Computed values

formula & space group & case & method & remark & result & lab value \\
\hline
HfVGa & Imma & vanadium-site W (W$_\text{V}$), substitution level 1/12 & r²SCAN+SOC & - & density of states within about 0.4 eV of the Fermi level 0.855 states/eV per atom & - \\
CsRbK$_2$Cl$_4$ & P2/m & neutral Cl vacancy (VCl) (next to 1 Cs, 3 K and 2 Rb), 32-atom host supercell & r²SCAN+D3(BJ)-ATM & - & net spin moment of the cell 1 μB; largest spin moment on one atom 0.029 μB & - \\
BaLa4 & I4/mmm & - & PET-OMat-S (machine-learned potential) & - & formation energy 0.1 eV per atom & - \\
Ba2Au & I4/mmm & neutral Ba vacancy, 27-atom cell, Ba-rich & DFT-HSE06 & doubtful: it includes the strain energy of another functional's geometry & formation energy 1.0 eV & - \\
MgLaYAg & P4mm & (110) face, film thickness 5.3 Å & vdW-DF-C09 & - & work function 3.0 eV & - \\
tetragonal zinc phosphide & - & Zn-site Ag (AgZn) (site 3 of 3), substitution level 1/24 & DFT-PBEsol & - & calculated widest gap near the Fermi level 0.223 eV; calculated gap between filled and empty levels 0.000 eV & undoped Zn3P2 (tetragonal, P42/nmc): band gap 1.5 eV (direct) \\
Ta$_2$WMoSe$_8$ & P1 & neutral W on the Se site (WSe) (site 5 of 8), relative to the pure elements, supercell of 24 atoms & rVV10 & - & formation energy 4.2 eV & - \\
K$_4$Li$_2$AlGaP$_4$ & I222 & - & DFT-PBEsol & - & mean electron effective mass 0.68 electron masses & - \\
SnGe9Si2 & Cm & Bi substituting for Ge (site 4 of 9), 1 in 27 & PET-MAD-S 1.6 (machine-learned potential) & - & substitution energy 1.2 eV & - \\
Mo$_6$SnSe$_8$ Chevrel phase & - & Sn-site Ga (GaSn), substitution level 1/4 & DFT-PBEsol & - & density of states within about 0.4 eV of the Fermi level 0.513 states/eV per atom & - \\
silver metavanadate & P1 & Ag-site Hg (Hg$_\text{Ag}$) (site 2 of 4), substitution level 1/8 & vdW-DF-cx & - & calculated widest gap near the Fermi level 0.740 eV; calculated gap between filled and empty levels 0.044 eV & - \\
Ti$_2$TaMn$_3$ & P4/mmm & (110) face, film thickness 8.4 Å & DFT-PBEsol & - & work function 4.7 eV & - \\
MgIn$_2$Ga$_2$ & P4/mbm & (100) face, film thickness 7.2 Å & DFT-r2SCAN & - & work function 4.1 eV & - \\
Ca4IrO6 & R-3c & Ga substituting for Ir, 1 in 4 & DFT-r2SCAN & - & lattice constant a 9.313 Å; lattice constant c 11.13 Å; mean distance from the doped site to its 6 nearest neighbours 2.017 Å; change in volume per atom -0.221 % & - \\
Pb$_5$CdSe$_6$ & C2/m & (010) face, film thickness 12.8 Å & DFT-r2SCAN & - & mean distance to the nearest neighbour 2.834 Å; distance between the film's outermost nuclei 10.69 Å; shortest distance between two atoms 2.669 Å & - \\
Al$_{11}$InSb$_{12}$ & Cm & - & SOGGA & - & density of states within about 0.4 eV of the Fermi level 0.316 states/eV per atom & - \\
CuGe$_2$P$_3$ & Cc & neutral P vacancy (VP) (site 3 of 3), 36-atom host supercell & MS1 & - & calculated widest gap near the Fermi level 0.216 eV; calculated gap between filled and empty levels 0.000 eV & undoped CuGe2P3 (phase not stated): band gap 0.9 eV (298 K) \\
orthorhombic beryllium silicon nitride & - & Si-site Cr (CrSi), substitution level 1/8 & r²SCAN+rVV10 & doubtful: it includes the strain energy of another functional's geometry & substitution energy 3.0 eV & - \\
YAuSi & Cmc2$_1$ & - & TM & - & density of states within about 0.4 eV of the Fermi level 0.438 states/eV per atom & - \\
CuCdGaS$_3$ & Cm & (010) face, film thickness 7.7 Å & PET-OMat-S (machine-learned potential) & - & surface energy 0.3 J/m² & - \\
RhPtSi & F-43m & Pt-site Zn (ZnPt), substitution level 1/8 & DFT-r2SCAN & - & density of states within about 0.4 eV of the Fermi level 0.258 states/eV per atom & - \\
MgHgS$_2$ & I-42d & S-site Cl (ClS), substitution level 1/16 & r²SCAN+rVV10 & - & substitution energy 0.2 eV & - \\
In$_2$Ga$_5$Sb$_7$ & P1 & - & DFT-r2SCAN & - & lattice constant a 4.420 Å; lattice constant b 7.644 Å; lattice constant c 13.29 Å & - \\
Hf$_2$ZrTi$_3$Sn$_3$ & Amm2 & - & BLYP & doubtful: it includes the strain energy of another functional's geometry & formation energy -0.2 eV per atom & - \\